rhombohedral perovskite lanthanum aluminate, Sr atom occupying a La lattice site; DD-RSH-CAM; Sr–O nearest-neighbour bond length for charge +1: 2.61 angstrom; Sr displacement from the ideal lattice site, charge state +1: 0.07 angstrom; Sr–O nearest-neighbour bond length for charge -1: 2.57 angstrom; Sr displacement from the ideal lattice site, charge state -1: 0.00 angstrom